At the LDA level, In2GeSb2Te7 (P-3m1) shows a calculated VBM–CBM gap of 0.00 eV.

At the HSE06 level, Ca6SnO8 (Fm-3m) shows a formation enthalpy of -2.81 eV atom⁻¹.

At the GW (G0W0 from PBEsol) level, TlAsF6 (R-3) (+3% biaxial strain in the (11-20) plane) shows a calculated smallest direct gap of 8.980 eV.

According to HSE06, sodium tin bromide (Cmc21) (+0.5% (010) biaxial strain) has a calculated VBM–CBM gap of 3.01 eV.

At the r2SCAN level, CsPN2 (Fd-3m) shows a calculated VBM–CBM gap of 3.11 eV.

According to HSE06, Ga2CuLiSe2S2 (C2) has a maximum zone-centre phonon frequency ω_max of the modelled cell of 383.9 1/cm and an enthalpy of mixing ΔH_mix from the I-4 end members LiCuGa2Se4 and LiCuGa2S4 of 6.162 meV per atom.

According to LDA, LaRuGe3 (I4mm) has a formation enthalpy of -0.67 eV atom⁻¹.

At the r2SCAN level, NiPt2CoSi2 (R3m) shows a calculated VBM–CBM gap of 0.00 eV.

At the r2SCAN level, ZnMg2N2 (I4/mmm) (-2.4% (100) biaxial strain) shows an average volume per atom of 11.4 Å³ per atom.

According to PBEsol, Cd4MgS5 (I-4m2) (remark: without LO-TO splitting) has a top zone-centre optical mode of 358 1/cm.

According to r²SCAN+D3(BJ), PtSnZr2Te8 (P3m1) has a wavenumber of the lowest-lying optical phonon at the Brillouin zone centre (negative if imaginary) of 15.19 1/cm.

At the SCAN+rVV10 level, In2ScYN4 (R-3m) shows an average volume per atom of 12.7 Å³ per atom.

At the rVV10 level, Lu4Sr3O9 (R3) (remark: doubtful: it includes the strain energy of another functional's geometry) shows a formation enthalpy of -3.42 eV atom⁻¹.

According to r2SCAN, CuCoY2C (P4/mmm) (fixed Y2CoPdC cell) has a near-Fermi-level density of states (DOS, window half-width ≈ 0.2 eV) of 0.374 states/eV per atom, a largest on-site spin moment of 0.000 μ_B, an isotropically averaged Drude plasma energy of 3.996 eV, an intraband plasma frequency ωp (E ∥ ab) of 3.526 eV, a ħω_p,c of 4.800 eV and a ρ0λ averaged over transport directions of 16.15 10⁻¹⁶ Ω m².

At the r2SCAN level, In4P2AsSb (P3m1) (at 2 GPa) (remark: without LO-TO splitting) shows a top zone-centre optical mode of 331 1/cm.

According to HSE06, Al6In2AgZn (Amm2) has a compression modulus of 63 GPa.